Simulation summary

Formula  Case  Method  TS bond distance Sn-Ge, shorter of the two bonds formed in the reaction [Å]  TS bond distance Sn-Ge, longer of the two bonds formed in the reaction [Å]  Lower bound on the size of the imaginary frequency along the reaction coordinate at the TS [cm^-1]
otherwise H-covered Ge(001)-2×1  reaction SnCl2(g) → SnCl2* (addition to dangling bonds; the Sn atom bridges the two sites) at the two atoms of one dimer (bare Ge and bare Ge), 2.56 nm² cell  r2SCAN+rVV10  2.78  3.23  40